Computed values

Interstitial Pd in ferroelectric LiTaO3 (space group R3c) was studied in r2SCAN with HSE06 band edges (remark: a lower state may be missing; less sure for a partly filled d or f shell; a charge may not be stable; the host's gap is unsure; the guest may have taken a host atom's site), where its (+3/+2) triple donor level above the valence band equals 2.44 eV, its (+3/+2) triple donor level below the conduction band equals 3.00 eV, its (+2/+1) double donor level above the valence band equals 3.43 eV, its (+2/+1) double donor level below the conduction band equals 2.00 eV, its (+1/0) donor level above the valence band equals 3.61 eV and its (+1/0) donor level below the conduction band equals 1.82 eV.